Calculated properties

HSE gives AgAsS (space group Pnma) a calculated band gap of 0.6 eV.

r²SCAN gives Mo3Ti4Hf (space group R-3m) (remark: the magnetic order is undecided) a largest atomic moment of 0.37 μB, a magnetisation of 0.00 T, a size of the spin polarisation at Fermi level of 0.00 % and a lead of parallel spins over the best other order of -1 meV per magnetic atom.

Boltzmann equation in the hybrid HSE06 gives α-zinc orthophosphate (space group C2/c) (temperature: 300) a mean lattice thermal conductivity at 300 K by the Boltzmann equation in HSE06 of 3.31 W/(m K), a lattice thermal conductivity in its worst direction at 300 K by the Boltzmann equation in HSE06 of 2.60 W/(m K), a ratio of the best direction's lattice thermal conductivity to the worst's at 300 K by the Boltzmann equation in HSE06 of 1.54, a mean width of the phonons, as a share of their frequency, at 300 K by the Boltzmann equation in HSE06 of 2.53 % and a share of the lattice thermal conductivity that is tunnelling between modes at 300 K by the Boltzmann equation in HSE06 of 8.51 %.

HSE predicts that TiSn5O12 (space group P-421m) has a volume of 12 Å³ per atom.

r²SCAN's bands with HSE06's correction to the gap (with spin-orbit coupling) predicts that BaSbTe3 (space group P2_12_12_1) (temperature: 900, carriers: holes, doping: 19) has a calculated band gap with spin-orbit coupling of 0.76 eV.

HSE gives AlRu4TaTiSi (space group R3m) a volume of 14 Å³ per atom.

r²SCAN gives a (100)-oriented surface of BaRbSb (space group F-43m) (remark: perhaps lowered by a distortion) a surface energy of 0.3 J/m².

r²SCAN gives NbZrGaO6 (space group I-4) a calculated band gap of 2.9 eV.